Calculated properties

MgI2, freestanding sheet, 2L, θ = 180°, I atop I
functional: HSE06 hybrid DFT
calculated minimum direct band gap: 4.954 eV

PbCl2, freestanding sheet, bilayer, parallel stacking, Cl above subsurface Cl
functional: HSE06@PBE
calculated minimum direct band gap: 4.277 eV

WSTe, sheet, two layers, parallel, S over Te
functional: HSE06 hybrid DFT
calculated minimum direct band gap: 1.017 eV

WSSe, freestanding sheet, double layer, 180° relative rotation, S facing a hollow of the other layer
functional: HSE06@PBE
calculated minimum direct band gap: 1.709 eV

WSeTe, sheet
functional: rev-vdW-DF2
calculated minimum direct band gap: 1.412 eV

InS, freestanding sheet
functional: HSE06@PBE
calculated minimum direct band gap: 2.791 eV

InSbSe2Te, freestanding sheet, bilayer, parallel stacking, Te over In
functional: RPBE+D3
remark: doubtful: the gap is so narrow that the bands may be crossed or inverted
calculated minimum direct band gap: 0.581 eV

GaS, freestanding sheet, bilayer, parallel stacking, S over S
functional: HSE06@PBE
calculated minimum direct band gap: 3.220 eV